At the HSE06-D3(BJ)//r2SCAN+rVV10 level, the reaction Cl* + MoOCl4 → MoOCl5* (bound by one of its O in the place of that Cl) on chlorinated monoclinic HfO2(-111), with 2.3 terminal Cl and 6.9 bridging Cl per nm² (1.31 nm² cell) (remark: r2SCAN+rVV10 missed its lab check on barriers; includes the strain of a crowded layer) shows an activation barrier (from the adsorbed state) of 0.92 eV and a transition-state energy (relative to the separated reactants) of 0.08 eV.
According to HSE06-D3(BJ)//r2SCAN+rVV10, the etch step (*Si)3Si(CH3) + H2O(g) + H2O(g) → (*Si)2Si(CH3)(OH) + *SiH + H2O(g) (H2O breaking the Si-Si back bond, with a second H2O as the proton's relay) on CH3-terminated Si(111) (one CH3 per top-layer Si) (1.15 nm² surface cell) (remark: r2SCAN+rVV10 missed its lab check on barriers; a higher saddle may lie on the way; the saddle covers only a later part of the step) has an activation barrier (from the adsorbed state) of 3.78 eV and a transition-state energy (relative to the separated reactants) of 3.33 eV.
At the optB88-vdW//r2SCAN+rVV10 level, the reaction Ru(tmm)(CO)2* + H2 → RuH(CO)2(tmm·H)* (and then RuC6H8O2 leaves to the gas) on amorphous Si3N4 with 4.3 NH2 and 4.3 NH per nm², carrying the product of Ru(tmm)(CO)3 → Ru(tmm)(CO)2* + CO (1.16 nm² cell) (remark: not checked against measurements; its edge-sharing tetrahedra may be unusually reactive; one patch of a glass that a learned potential made; the slab has a lower form) shows an activation barrier (from the adsorbed state) of 0.95 eV, a transition-state energy (relative to the separated reactants) of 0.83 eV, a reaction energy (from the separated reactants to the adsorbed products, with the surface annealed) of -0.18 eV, a reaction energy (from the separated reactants to the separated products, with the surface annealed) of 0.54 eV and a desorption energy of the gaseous product of 0.72 eV.
At the ωB97M-V//r2SCAN+rVV10 level, the reaction OH* + triazole → C2H2N3* + H2O (triazole = 1,2,4-triazole) on methylated amorphous SiO2 (a model of SiOCH), with 2.8 Si-CH3 and 1.4 OH per nm² (1.45 nm² cell) (remark: r2SCAN+rVV10 missed its lab check on barriers; one patch of a glass that a learned potential made; the slab may have a lower form) shows an activation barrier (from the adsorbed state) of 1.41 eV and a transition-state energy (relative to the separated reactants) of 0.42 eV.
According to RPBE//r2SCAN+rVV10, the reaction GeH4(g) + Cl* → GeH3* + HCl(g) (exchange with a surface group; the two bonds swap partners) at a surface Ge atom on (110) face of germanium capped with chlorine atoms (1.36 nm² surface cell) (remark: not checked against measurements; includes the strain of a crowded layer) has an activation barrier (from the adsorbed state) of 3.06 eV and a transition-state energy (relative to the separated reactants) of 3.12 eV.
According to RPBE//r2SCAN+rVV10, the reaction H2O → OH* + H* (dissociative adsorption) on bare Ir(111) (1.02 nm² cell) (remark: r2SCAN+rVV10 missed its lab check on barriers) has an activation barrier (from the adsorbed state) of 0.90 eV, a transition-state energy (relative to the separated reactants) of 0.87 eV and a reverse barrier of 0.42 eV.
At the ωB97M-V//r2SCAN+rVV10 level, the reaction AsH2C(CH3)3(g) → AsHC(CH3)3* + H* (dissociative adsorption; AsHC(CH3)3 goes to the Ga atom and H to the As atom) at a threefold atom at the trench's edge and the dimer atom that it bears (bare Ga and bare As) on clean GaAs(001)-β2(2×4) (2.55 nm² surface cell) (remark: r2SCAN+rVV10 missed its lab check on barriers) shows an activation barrier (from the adsorbed state) of 1.45 eV, a transition-state energy (relative to the separated reactants) of 0.23 eV and a reverse barrier of 1.23 eV.
According to RPBE//r2SCAN+rVV10, the reaction SnH2* → Sn* + H2(g) (elimination from an adsorbed fragment; the group's H leaves with one of its own H atoms) bridging neighbouring atoms of two dimers in one row (Ge and Ge) on otherwise clean silicon (001)-(2×1) surface whose top atomic layer is germanium (2.36 nm² surface cell) (remark: not checked against measurements; the surface rearranged as it relaxed) has an activation barrier (from the start of the path) of 0.84 eV and a reverse barrier (from the adsorbed products) of 1.10 eV.